DFT results

Crystal, System, Theory, Remark, Minimum He ion energy to give the threshold recoil [eV], Minimum Ne ion energy to give the threshold recoil [eV], Minimum Ar ion energy to give the threshold recoil [eV], Minimum Kr ion energy to give the threshold recoil [eV], Minimum Xe ion energy to give the threshold recoil [eV], Minimum electron energy to give the threshold recoil [keV]
"Si(110), with one H on each top Si atom, then modified (added HF: 2.4 per nm²)", "recoil ejection of H from the surface, kick along the outward normal to the H atom, which has 1 H-Si bond to the surface and lies 0.70 Å below the highest atom, 1.25 nm² cell at 0 K", r2SCAN molecular dynamics, "this method missed its lab check on differences between elements' cohesive energies; from the kinematics of one elastic head-on hit from behind, so not a sputtering threshold", 5.90, 20.9, 39.5, 80.7, 125, 1.74